First-principles data

PBEsol gives monoclinic La3Pt6Cu2Au in C2/m (remark: doubtful: the cell and its end members may not have kept one structure) a ΔH_mix relative to LaPt2Au (P4/mmm) and LaPt2Cu (P4/mmm) of 3.804 meV per atom.